Calculated properties

bare (111) face of platinum, reaction [C4H9S]* + MoCl5 → Cl* + [C4H9S]MoCl4 at a full inhibitor layer of butanethiol (bound by BuSH → C4H9S* + ½ H2; 5.4 per nm²), 1.67 nm² periodic slab model | r²SCAN+rVV10 | Bader charge of the reacting Pt atom at the transition state 0.11 e | Bader charge of the reacting S atom at the transition state -0.34 e | Bader charge of the reacting Mo atom at the transition state 1.77 e | Bader charge of the reacting Cl atom at the transition state -0.49 e